Computed values

Sr$_6$Ti$_5$O$_{14}$(O$_2$)$_2$ [P2$_1$/c]
functional: r²SCAN+U
area-weighted mean surface energy from the Wulff construction: 0.88 J m-2
percentage of total facet area from the dominant form in the equilibrium morphology: 51 %
Wulff shape flatness: 1.79
Wulff shape elongation: 1.09
sphericity of the Wulff shape: 0.81
energy of formation of a 5 nm nanocrystal: -3.083 eV atom⁻¹

Hg$_2$TiTe$_4$ [I-4]
functional: r²SCAN+rVV10
calculated density: 6.83 g/cm³
energy above the convex hull of competing phases: 143 meV per atom
E$_{coh}$ per atom: 2.65 eV atom⁻¹

AsSe$_2$ [C2]
functional: r²SCAN+rVV10
mean atomic volume: 26 Å³/atom

Ba$_6$Sr$_4$V$_6$O$_{25}$ [P1], O$_{i}$ defect
functional: DFT-r2SCAN
binding energy (BE) of one additional O atom: 1.08 eV
relaxation volume Ω$_{rel}$ of an interstitial oxygen atom: -6.7 Å^3
change in total magnetization of the cell upon insertion of one O atom: 0.00 μB

Rb$_2$Sn$_2$O$_3$(0001) [R-3m]
functional: DFT-r2SCAN
remark: may be polar
E$_{surf}$: 0.5 J m-2

Hf$_6$Hg$_4$Bi$_2$N$_3$ [C2/m]
functional: DFT-r2SCAN
mean atomic volume: 19 Å³/atom

GdAgHg7Cd3Te4Se8 [P1], (210) surface
functional: r²SCAN+rVV10
E$_{surf}$: 0.3 J m-2

Y2Ir5B2 [R-3m]
functional: DFT-r2SCAN
calculated bandgap energy: 0.0 eV

MnFe$_4$Al [Pmma]
functional: DFT-r2SCAN
magnetic moment: 0.0 Bohr magnetons per atom

BeCoRhO$_4$ [Pnma]
functional: r²SCAN+U
calculated density: 5.85 g/cm³
energy above the convex hull of competing phases: 86 meV per atom
DOS at E$_F$: 0.23 per eV per atom

SrCaTiO$_4$ [Pbcm]
functional: the study of doping limits (r²SCAN, against HSE06's band edges)
n-type doping limit below the conduction band minimum: -1.25 eV

Zn$_2$AuInTe$_4$ [I-42m]
functional: HSEsol
mean atomic volume: 30 Å³/atom

CoAl$_2$O$_4$ spinel
functional: r²SCAN+U+rVV10
magnetic moment: 0.0 Bohr magnetons per atom

W2GaGeSi2 [Aem2]
functional: DFT-r2SCAN
magnetic moment: 0.0 Bohr magnetons per atom

Sr$_2$SnO [Cmcm]
functional: HSEsol
E$_{form}$: -1.8 eV atom⁻¹

MgGa$_2$O$_4$ [P4$_1$22], elements: metals
functional: DFT-r2SCAN
lowest E$_f$ (antisite pair): 0.25 eV